Relaxed structures from a DFT study of the reaction AlH(CH3)2* → Al(CH3)2* + H* on Al/Ni-terminated NiAl(110) precovered with 2.4 (Cp) per nm²

They can include metastable forms and reference structures, such as a clean host or a free molecule. Learned potentials proposed many of the starting structures, and made any amorphous part.

A slab (Al56C20H20Ni56), relaxed in rev-vdW-DF2 with the first 56 atoms held:
152
Lattice="14.112 0 0 -4.704 11.6418 0 0 0 22.5" pbc="T T F"
Ni 0 0 6
Ni 7.056 0 6
Al 4.704 0.832 6
Al 11.76 0.832 6
Ni 2.352 1.663 6
Ni 9.408 1.663 6
Al 0 2.495 6
Al 7.056 2.495 6
Ni 4.704 3.326 6
Ni 11.76 3.326 6
Al 2.352 4.158 6
Al 9.408 4.158 6
Ni 0 4.989 6
Ni 7.056 4.989 6
Al -2.352 5.821 6
Al 4.704 5.821 6
Ni 2.352 6.652 6
Ni 9.408 6.652 6
Al 0 7.484 6
Al 7.056 7.484 6
Ni -2.352 8.316 6
Ni 4.704 8.316 6
Al 2.352 9.147 6
Al 9.408 9.147 6
Ni 0 9.979 6
Ni 7.056 9.979 6
Al -2.352 10.81 6
Al 4.704 10.81 6
Ni 3.528 0 8.037
Ni 10.584 0 8.037
Al 1.176 0.832 8.037
Al 8.232 0.832 8.037
Ni 5.88 1.663 8.037
Ni 12.936 1.663 8.037
Al 3.528 2.495 8.037
Al 10.584 2.495 8.037
Ni 1.176 3.326 8.037
Ni 8.232 3.326 8.037
Al -1.176 4.158 8.037
Al 5.88 4.158 8.037
Ni 3.528 4.989 8.037
Ni 10.584 4.989 8.037
Al 1.176 5.821 8.037
Al 8.232 5.821 8.037
Ni -1.176 6.652 8.037
Ni 5.88 6.652 8.037
Al 3.528 7.484 8.037
Al 10.584 7.484 8.037
Ni 1.176 8.316 8.037
Ni 8.232 8.316 8.037
Al -1.176 9.147 8.037
Al 5.88 9.147 8.037
Ni -3.528 9.979 8.037
Ni 3.528 9.979 8.037
Al 1.176 10.81 8.037
Al 8.232 10.81 8.037
Al 4.695 0.82 10
Ni 2.335 1.688 10.033
Al 11.749 5.825 10.008
Ni 9.418 6.665 9.994
Ni 4.728 8.311 10.049
Al 9.401 9.143 10.028
Ni 7.054 9.985 9.998
Al -2.361 10.801 10.039
Al 4.71 10.82 10.02
Ni 7.055 0.001 10.052
Ni 14.085 0.007 10.067
Al 11.777 0.848 10.091
Ni 9.418 1.675 10.125
Al -0.003 2.488 10.141
Al 7.083 2.496 10.074
Ni 11.782 3.328 10.128
Ni 4.724 3.356 10.063
Al 2.362 4.169 10.08
Al 9.4 4.151 10.057
Ni -0.03 4.935 10.067
Ni 7.038 4.977 10.141
Al 4.719 5.83 10.132
Ni 2.371 6.649 10.059
Al 0.007 7.498 10.051
Al 7.053 7.479 10.072
Ni -2.349 8.318 10.053
Al 2.321 9.147 10.072
Ni -0.015 9.964 10.141
Ni 5.83 1.601 11.909
Ni 10.604 5.029 11.928
Ni -1.239 6.666 11.906
Ni 3.563 9.995 11.93
Ni -1.162 11.624 11.943
Al 3.563 2.452 12.043
Al 1.096 5.855 11.998
Ni 8.266 8.347 11.969
Ni -3.567 9.954 11.956
Ni 5.85 11.638 11.963
Al 1.226 0.759 12.073
Ni 1.271 3.345 12.126
Ni 8.292 3.315 12.083
Ni 3.427 5.084 12.143
Al 8.301 5.871 12.061
Al 3.514 7.553 12.062
Ni 1.103 8.333 12.118
Al 5.901 9.215 12.12
Al 8.193 10.749 12.136
Al 8.212 0.781 12.198
Ni 12.975 1.555 12.191
Al 10.605 2.475 12.197
Al 5.899 4.088 12.156
Al -1.228 4.239 12.228
Ni 5.948 6.762 12.153
Al 10.556 7.483 12.188
Al 1.189 10.822 12.19
Al -1.259 9.163 12.263
C 3.707 6.123 14.033
C 0.111 1.486 14.059
C 1.236 2.447 14.056
C 4.069 4.729 14.096
C 6.057 5.991 14.148
C 4.967 6.911 14.067
C 13.008 2.24 14.192
C 0.677 3.762 14.158
C 5.535 4.616 14.172
C 8.479 3.118 14.266
C -0.778 3.664 14.258
C 0.632 8.44 14.345
H 6.577 1.918 14.355
C 7.664 1.943 14.42
H 2.22 2.167 14.438
H 8.122 4.133 14.43
H 0.208 0.481 14.478
H 1.231 4.624 14.531
H 2.799 6.505 14.503
H 0.981 7.418 14.481
H 5.004 7.918 14.488
C 9.828 2.723 14.608
H 3.424 3.978 14.552
H 7.025 6.269 14.566
C -0.75 8.821 14.558
C 1.42 9.606 14.602
H 2.508 9.621 14.619
H 12.129 1.817 14.659
H -1.571 8.115 14.679
C 8.498 0.866 14.797
H 10.633 3.437 14.776
C 9.818 1.355 14.932
H 5.976 3.886 14.856
H -1.346 4.357 14.885
C -0.775 10.189 14.901
C 0.552 10.677 14.914
H 3.477 11.487 14.991
H 5.553 0.055 15.143
H -1.672 10.775 15.093
H 10.668 0.733 15.207
